Simulation summary

Task: estimate the B2GP-PLYP-D3(BJ)//ωB97X-D3(BJ) result for the gas-phase ion-pair process e + SF$_{4}$Cl → SF$_{3}$Cl⁺ + F⁻ + e with the cation as an ion–neutral complex (remark: not checked against measurements).
Answer: thermochemical onset at 0 K 8.75 eV

Task: estimate the r2SCAN-D4//ωB97X-D3(BJ) result for the gas-phase dissociative ionization e⁻ + WF5(OH) → WF5 + OH⁺ + 2 e⁻ (remark: not checked against measurements).
Answer: thermochemical onset at 0 K 17.39 eV

Task: estimate the ωB97M-V//ωB97X-D3(BJ) result for the gas-phase dissociative electron attachment e⁻ + SnMe(OMe) → Sn(OMe)⁻ + CH3 (remark: not checked against measurements).
Answer: thermochemical onset at 0 K 1.60 eV

Q: What does B2GP-PLYP-D3(BJ)//ωB97X-D3(BJ) give for the gas-phase dissociative ionization e⁻ + Nb(OEt)2 → Nb(OEt)⁺ + OEt + 2 e⁻ (remark: not checked against measurements; a structure keeps a stray imaginary mode)?
A: The thermochemical onset at 0 K is 11.21 eV.

Q: What does PBE0-D3(BJ)//ωB97X-D3(BJ) give for the gas-phase dissociative ionization e⁻ + TiF4(NHMe2) → TiF3(NHMe2)⁺ + F + 2 e⁻ (remark: not checked against measurements)?
A: The thermochemical onset at 0 K is 12.07 eV.

Task: estimate the B2GP-PLYP-D3(BJ)//ωB97X-D3(BJ) result for the gas-phase DEA reaction TiF$_{2}$Cl + e⁻ → TiF$_{2}$ + Cl⁻ (remark: not checked against measurements).
Answer: thermochemical onset at 0 K 1.25 eV

Task: estimate the ωB97M-V//ωB97X-D3(BJ) result for the formation of the SnF$_{3}$(PH$_{3}$)⁺/F⁻ ion pair in electron collisions with free SnF$_{4}$(PH$_{3}$) molecules (remark: not checked against measurements).
Answer: thermochemical onset at 0 K 9.04 eV

Q: What does CCSD(T)//ωB97X-D3(BJ) give for the gas-phase ion-pair formation e⁻ + SnH3(SiMe3) → SnH3⁻ + SiMe3⁺ + e⁻ (remark: not checked against measurements)?
A: The thermochemical onset at 0 K is 7.34 eV.

Task: estimate the r2SCAN-D4//ωB97X-D3(BJ) result for the gas-phase dissociative ionization e⁻ + Rh(NMe2) → Rh⁺ + NMe2 + 2 e⁻ (remark: not checked against measurements; an atom's spin-orbit lowering may be too small).
Answer: thermochemical onset at 0 K 9.95 eV

Task: estimate the r2SCAN-D4//ωB97X-D3(BJ) result for the formation of the TiCl$_{2}$Br⁺/Br⁻ ion pair in electron collisions with free TiCl$_{2}$Br$_{2}$ molecules (remark: not checked against measurements).
Answer: thermochemical onset at 0 K 8.75 eV

Task: estimate the PBE0-D3(BJ)//ωB97X-D3(BJ) result for the gas-phase ion-pair formation e⁻ + C2H3Cl → CHCl⁺ + CH2⁻ + e⁻ (parent molecule: chloroethylene) (remark: not checked against measurements).
Answer: thermochemical onset at 0 K 15.53 eV

Q: What does ωB97M-V//ωB97X-D3(BJ) give for the gas-phase ion-pair formation e⁻ + AlMeBr → AlBr⁺ + CH3⁻ + e⁻ (remark: not checked against measurements)?
A: The thermochemical onset at 0 K is 10.39 eV.

Q: What does ωB97M-V//ωB97X-D3(BJ) give for the gas-phase DEA reaction HCHO + e⁻ → CH$_{2}$ + O⁻ (remark: not checked against measurements)?
A: The thermochemical onset at 0 K is 6.23 eV.

Task: estimate the r2SCAN-D4//ωB97X-D3(BJ) result for the gas-phase dissociative ionization e⁻ + IrCp(CO)(NCMe) → IrCp(CO) + MeCN⁺ + 2 e⁻ (NCMe: acetonitrile) (remark: not checked against measurements; a ground state's spin is unsure).
Answer: thermochemical onset at 0 K 13.36 eV

Q: What does PBE0-D3(BJ)//ωB97X-D3(BJ) give for the gas-phase dissociative electron attachment e⁻ + SiMe2(OtBu) → SiMe2⁻ + OtBu (remark: not checked against measurements)?
A: The thermochemical onset at 0 K is 3.27 eV.

Task: estimate the r2SCAN-D4//ωB97X-D3(BJ) result for the gas-phase dissociative ionization e⁻ + Cu(OEt) → Cu⁺ + OEt + 2 e⁻ (remark: not checked against measurements; a structure keeps a stray imaginary mode).
Answer: thermochemical onset at 0 K 10.76 eV

Q: What does B2GP-PLYP-D3(BJ)//ωB97X-D3(BJ) give for the gas-phase dissociative electron attachment e⁻ + PMe2(NHMe) → PMe(NHMe) + CH3⁻ (remark: not checked against measurements)?
A: The thermochemical onset at 0 K is 2.88 eV.

Task: estimate the ωB97M-V//ωB97X-D3(BJ) result for the gas-phase dissociative ionization e⁻ + ZrCl2(NMe2)2 → ZrCl(NMe2)2 + Cl⁺ + 2 e⁻ (remark: not checked against measurements).
Answer: thermochemical onset at 0 K 18.22 eV

Task: estimate the PBE0-D3(BJ)//ωB97X-D3(BJ) result for the gas-phase dissociative electron attachment e⁻ + InCpMe → InCp + CH3⁻ (remark: not checked against measurements).
Answer: thermochemical onset at 0 K 0.30 eV

Q: What does B2GP-PLYP-D3(BJ)//ωB97X-D3(BJ) give for the gas-phase dissociative ionization e⁻ + BMe2(iPr) → BMe(iPr) + CH3⁺ + 2 e⁻ (remark: not checked against measurements)?
A: The thermochemical onset at 0 K is 14.10 eV.

Task: estimate the r2SCAN-D4//ωB97X-D3(BJ) result for the gas-phase dissociative electron attachment e⁻ + GeH2(tBu) → GeH(tBu)⁻ + H (remark: not checked against measurements).
Answer: thermochemical onset at 0 K 1.41 eV

Q: What does B2GP-PLYP-D3(BJ)//ωB97X-D3(BJ) give for the gas-phase dissociative ionization e⁻ + Ir(MeCp)(chd) → Ir(MeCp)⁺ + chd + 2 e⁻ (chd: 1,3-cyclohexadiene) (remark: not checked against measurements)?
A: The thermochemical onset at 0 K is 11.38 eV.

Task: estimate the B2GP-PLYP-D3(BJ)//ωB97X-D3(BJ) result for the reaction CF3OCHF2(g) + e⁻ → CF3O(g) + CHF2⁺(g) + 2e⁻ (parent molecule: difluoromethyl trifluoromethyl ether) (remark: this method's mean absolute error is over its lab check's limit).
Answer: thermochemical onset at 0 K 13.12 eV

Q: What does r2SCAN-D4//ωB97X-D3(BJ) give for the WOF + O⁺ + 2e⁻ channel in the electron ionization of gas-phase WO$_{2}$F (remark: not checked against measurements)?
A: The thermochemical onset at 0 K is 21.05 eV.

Task: estimate the B2GP-PLYP-D3(BJ)//ωB97X-D3(BJ) result for the gas-phase dissociative ionization e⁻ + SnH3(iPr) → SnH2(iPr) + H⁺ + 2 e⁻ (remark: not checked against measurements).
Answer: thermochemical onset at 0 K 16.71 eV

Task: estimate the ωB97M-V//ωB97X-D3(BJ) result for the gas-phase dissociative ionization e⁻ + WF5(OtBu) → WF5 + OtBu⁺ (rearranged) + 2 e⁻ (remark: not checked against measurements).
Answer: thermochemical onset at 0 K 9.78 eV

Q: What does r2SCAN-D4//ωB97X-D3(BJ) give for the gas-phase dissociative ionization e⁻ + InMe3(PMe3) → InMe3⁺ + PMe3 + 2 e⁻ (remark: not checked against measurements)?
A: The thermochemical onset at 0 K is 8.53 eV.

Task: estimate the ωB97M-V//ωB97X-D3(BJ) result for the gas-phase DEA reaction CH$_{3}$Br + e⁻ → CH$_{2}$Br + H⁻ (remark: not checked against measurements).
Answer: thermochemical onset at 0 K 3.50 eV

Task: estimate the PBE0-D3(BJ)//ωB97X-D3(BJ) result for the process RuOCl3(g) + e⁻ → RuCl3(g) + O⁺(g) + 2e⁻ (remark: not checked against measurements).
Answer: thermochemical onset at 0 K 17.83 eV

Q: What does B2GP-PLYP-D3(BJ)//ωB97X-D3(BJ) give for the WOI$_{2}$⁻ + O dissociation channel of electron attachment to an isolated WO$_{2}$I$_{2}$ molecule (remark: not checked against measurements)?
A: The thermochemical onset at 0 K is 5.24 eV.

Task: estimate the ωB97M-V//ωB97X-D3(BJ) result for the gas-phase dissociative electron attachment e⁻ + HfCl(OH) → Hf(OH)⁻ + Cl (remark: not checked against measurements; the spin-orbit correction may lower a closed shell slightly too much; an electronic state is unsure).
Answer: thermochemical onset at 0 K 5.36 eV

Task: estimate the CCSD(T)//ωB97X-D3(BJ) result for the W⁻ + Cl channel of DEA to gaseous WCl (remark: not checked against measurements).
Answer: thermochemical onset at 0 K 3.04 eV